formula  system  theory  remark  result
bare copper(111)  reaction [C6H6N]* + SiH2(NEt2)2 → NEt2* + [C6H6N]SiH2(NEt2) (SiH2(NEt2)2 = bis(diethylamino)silane) at a full inhibitor layer of aniline (bound by aniline → C6H6N* + ½ H2; 5.4 per nm²), 1.48 nm² cell, gas at 10 Pa  transition-state theory on rev-vdW-DF2//r2SCAN+rVV10  not checked against measurements; a higher saddle may lie on the way; a surface atom is drawn up, over an unknown barrier; an unconfirmed saddle; the separated products may be too high; the top may be a constrained point on the way into the layer; with estimated vibrations  lg(r_net / s⁻¹) per site, competing pathways excluded, T = 150 °C -27.5; lg(r_net / s⁻¹) per site, competing pathways excluded, T = 250 °C -22.8; lg(r_net / s⁻¹) per site, competing pathways excluded, T = 350 °C -19.5
amorphous HfO2 surface with an OH density of 6.7 nm⁻²  reaction [C3H3N2]H* + Hf(NMe2)4 → [C3H3N2]Hf(NMe2)3* + HNMe2 (Hf(NMe2)4 = tetrakis(dimethylamido)hafnium) at a full inhibitor layer of imidazole (bound by imidazole + OH* → C3H3N2* + H2O; 3.3 per nm²), less one molecule per cell,, 1.19 nm² cell, gas at 10 Pa  transition-state theory on HSE06-D3(BJ)//r2SCAN+rVV10  not checked against measurements; an unconfirmed saddle; one patch of a glass that a learned potential made; other bonds change too; with estimated vibrations  Ea(from adsorbed state, 250 °C) in the Arrhenius rate law 0.20 eV; log10[k(250 °C)/s⁻¹] for the adsorbed precursor state reacting 8.8; log10 of the reverse rate constant in s⁻¹ at 250 °C 8.7; log10 of the reactive sticking coefficient at 250 °C 0.0